Calculated properties

compound	symmetry	system	method	remark	result
gaseous SiMe(SH)	-	name: methyl(sulfanyl)silicon	G0W0@ωB97X-D3(BJ)//ωB97X-D3(BJ)	-	ionization energy of occupied level 1, counted from the highest, degenerate levels grouped 8.8 eV; ionization energy of occupied level 2, counted from the highest, degenerate levels grouped 10.4 eV; ionization energy of occupied level 3, counted from the highest, degenerate levels grouped 11.5 eV; ionization energy of occupied level 4, counted from the highest, degenerate levels grouped 13.4 eV; ionization energy of occupied level 5, counted from the highest, degenerate levels grouped 14.4 eV; ionization energy of occupied level 6, counted from the highest, degenerate levels grouped 14.7 eV
α-GeSe	#62	rhodium on the germanium site (Rh(Ge))	HSE06	this charge state isn't settled	shortest Rh–Se bond length, q = +1 2.48 Å; Δr(Rh) from the lattice site, q = +1 0.99 Å; shortest Rh–Se bond length, q = 0 2.49 Å; Δr(Rh) from the lattice site, q = 0 0.98 Å
In₀.₅Ga₀.₅P(001)-2×2:H	-	reaction SiH4(g) + H* → SiH3* + H2(g) (exchange with a surface group; the molecule's H atom bonds to the surface group's H atom, and the rest of the molecule stays on the surface) at a surface P atom, one H per dimer, 1.28 nm² cell	HSE06-D3(BJ)//r2SCAN+rVV10	not checked against measurements; one random arrangement of the alloy	net reaction energy including product desorption, from separated reactants to separated products -0.27 eV; reaction energy for the lowest-energy site found, between separated reactants and separated products -0.42 eV; reaction energy ΔE, separated reactants → adsorbed products (before desorption) -0.33 eV; E_des of the gaseous product 0.06 eV
AlIr	#221	vacancy-mediated niobium diffusion, replacing aluminum, with an aluminum-site vacancy as its partner	PBEsol on r2SCAN geometries	not checked against measurements; activation energies built on it missed their lab check	migration barrier in all three dimensions 3.56 eV; highest saddle-point energy for solute jumps, relative to the most stable solute–vacancy pair 3.56 eV
fluorinated α-Al₂O₃(0001) with 15.3 bridging F per nm²	-	recoil ejection of O from the surface, kick 25° from the outward normal at a random open azimuth to the O atom with 4 O-Al bonds to the surface, 2.07 Å below the highest atom, 1.37 nm² cell at 0 K	PBEsol on r2SCAN geometries	not checked against measurements	energy to remove a neutral O atom to infinity without relaxation 10.42 eV
AlN(10-10), with one NH2 on each top Al and one H on each top N	-	reaction N-AlMe(OiPr)* + NH2 → N-Al(NH2)(OiPr)* + Me (ligand's substitution by a radical; following N-H* + AlMe2(OiPr) → N-AlMe(OiPr)* + CH4; the grafted Al is bonded to one N and one NH2 of the surface), 0.93 nm² cell	transition-state theory on ωB97M-V//r2SCAN+rVV10	not checked against measurements	log10 of the rate in s⁻¹ per unoccupied site for gas-phase reactant at 1 Torr crossing the barrier at 100 °C -11.8; log10 of the rate in s⁻¹ per unoccupied site for gas-phase reactant at 1 Torr crossing the barrier at 200 °C -8.8; log10 of the rate in s⁻¹ per unoccupied site for gas-phase reactant at 1 Torr crossing the barrier at 300 °C -6.8; log10 of the rate in s⁻¹ per unoccupied site for gas-phase reactant at 1 Torr crossing the barrier at 400 °C -5.4; log k (base 10, s⁻¹) referenced to the adsorbed state, T = 100 °C -5.8; log k (base 10, s⁻¹) referenced to the adsorbed state, T = 200 °C -2.0
bare (100) face of TiN	-	N atom (in C10H24N3W; bonded to C and W, and to Ti of the surface) of the adsorbed product of the step W(NtBu)2(NMe2)2 → W(NtBu)2(NMe2)* + NMe2*, θ = 0.86 nm⁻²	PBEsol ΔSCF on r2SCAN+rVV10 geometries	its lab check passed, but had no case like this; the product may have lower forms	N 1s core-level binding energy (CLBE, Fermi-level reference, aligned to one measured peak) 397.67 eV; N 1s CLS relative to the substrate component 0.23 eV
BH_ads → B_ads + H_ads on the (100) surface of iridium	-	-	optB88-vdW//rev-vdW-DF2	not checked against measurements	ΔE_r (each adsorbed species calculated separately) -0.38 eV
TaN	P-6m2	interstitial Cd	r2SCAN	not checked against measurements; a structure wasn't relaxed in its final electronic state; a lower, disordered structure isn't counted; it pushes an atom of Ta off its site	solution energy of Cd relative to bulk Cd 15.64 eV
elementary step SiH₃I* + * → SiH₃* + I* on Mo₅Si₃(110) with Si termination	-	-	r2SCAN+rVV10//rev-vdW-DF2	not checked against measurements	ΔE_r (each adsorbed species calculated separately) -1.20 eV
RhSi	Pnma	Cd migration by the vacancy mechanism, on Si's site, paired with a vacancy of Si, axes b < a < c	r2SCAN	-	cadmium Bader net charge in the minimum-energy state 0.38 e; local magnetic moment on Cd in the most stable configuration 0 Bohr magnetons; relaxation volume in the lowest-energy state 4.6 Å^3; closest Cd-Rh contact in the lowest-energy structure 2.59 Å; closest Cd-Si contact in the lowest-energy structure 2.65 Å
monoclinic ZrO₂	#14	nickel on the zirconium site (Ni(Zr)), charge +2, spin 1, about C1 symmetry, nucleus: O with 1 Ni at 1.92 Å and 2 Zr at 2.38 to 2.55 Å, with the most spin	r2SCAN on HSE06 geometries	a lower, rearranged state exists	¹⁷O quadrupole coupling constant -11.1 MHz; spin-up minus spin-down electron count in the atom's Voronoi cell 0.897 electrons